Simulation summary

cubic calcium metasilicate perovskite in Pm-3m, No. 221, selenium dopant on an oxygen site (Se_{O}), 1 in 24 | TPSSh | theoretical maximum gap around the Fermi energy 3.552 eV | theoretical energy separation between the highest filled and lowest empty states 3.552 eV
copper aluminum ditelluride, neutral tellurium vacancy (V_{Te}) (site 1 of 2) in a sheet, 36-atom cell | r²SCAN | theoretical maximum gap around the Fermi energy 1.259 eV | theoretical energy separation between the highest filled and lowest empty states 1.259 eV
Na2NiSnO4 in P2/m, No. 10 | r2SCANh | theoretical maximum gap around the Fermi energy 2.935 eV | theoretical energy separation between the highest filled and lowest empty states 2.935 eV | largest local spin magnetic moment μ_spin 1.698 μ_B
aluminum tetraoxycarbide in Cmc21, No. 36, phosphorus dopant on a carbon site (P_{C}), 1 in 6 | GGA-PBEsol | theoretical maximum gap around the Fermi energy 3.517 eV | theoretical energy separation between the highest filled and lowest empty states 0.000 eV